Computed values

- In-Ga-Zn oxide (amorphous, 4:1:1 metal atomic ratio), O atom (bonded to 4 In; 2.76 Å from the defect) at two interstitial H from a split H2 (charge 0; as one H on metal and a hydroxyl; the metals nearest to either H are In at 1.8 Å, In at 2.6 Å, In at 2.6 Å, In at 2.6 Å and In at 2.7 Å): r2SCAN (remark: not checked against measurements; a learned potential made the glass; with the core hole its sign may differ) initial-state O 1s core-level shift (CLS) from the mean O binding energy in the defect-free film 0.37 eV, O 1s binding energy shift in the initial-state approximation, relative to the same atom without the defect -0.23 eV
- In-Ga-Zn oxide (amorphous, 1:3:6 metal atomic ratio), O atom (neighbours Zn at 1.92 Å (which has 3 O), Zn at 1.99 Å (3 O), Zn at 2.01 Å (4 O), Zn at 2.09 Å (4 O); 2.86 Å from the defect) at an O vacancy holding one H (charge -1; as H on metal; the missing O was bonded to 1 Ga and 2 Zn; nearest metals Ga at 1.8 Å, Zn at 1.9 Å, Zn at 2.5 Å, Ga at 2.9 Å and Zn at 3.4 Å): r2SCAN (remark: not checked against measurements; a learned potential made the glass; it may ionize in a larger cell; metals trap two of the electrons, and in HSE06 such forms are almost never as stable as charge +1; without the cell's charged background, about 0.2 eV higher per unit of positive charge; with the core hole its sign may differ) initial-state O 1s core-level shift (CLS) from the mean O binding energy in the defect-free film 0.33 eV, O 1s binding energy shift in the initial-state approximation, relative to the same atom without the defect 0.33 eV
- a-InGaZnO4 (cooling rate 3 K/ps), O atom (bonded to 1 In, 1 Ga and 1 Zn; 3.81 Å from the defect) at an O vacancy holding one H (charge -1; as H on metal; the missing O was bonded to 2 In and 1 Zn; nearest metals In at 1.8 Å, In at 1.9 Å, Zn at 2.2 Å, Ga at 3.3 Å and Zn at 3.5 Å): r2SCAN (remark: not checked against measurements; a learned potential made the glass; it may ionize in a larger cell; metals trap two of the electrons, and in HSE06 such forms are almost never as stable as charge +1; without the cell's charged background, about 0.2 eV higher per unit of positive charge; with the core hole its sign may differ) initial-state O 1s core-level shift (CLS) from the mean O binding energy in the defect-free film -0.32 eV, O 1s binding energy shift in the initial-state approximation, relative to the same atom without the defect -0.07 eV
- amorphous ternary oxide containing indium and gallium in a mole ratio of 3 to 1, O atom (bonded to 4 In; 3.36 Å from the defect) at an O vacancy (charge 0; the missing O was bonded to 3 In and 1 Ga; nearest metals Ga at 1.6 Å, In at 2.0 Å, In at 2.3 Å, In at 2.7 Å and Ga at 3.4 Å): r2SCAN (remark: not checked against measurements; a learned potential made the glass; it may ionize in a larger cell; with the core hole its sign may differ) initial-state O 1s core-level shift (CLS) from the mean O binding energy in the defect-free film 0.10 eV, O 1s binding energy shift in the initial-state approximation, relative to the same atom without the defect -0.06 eV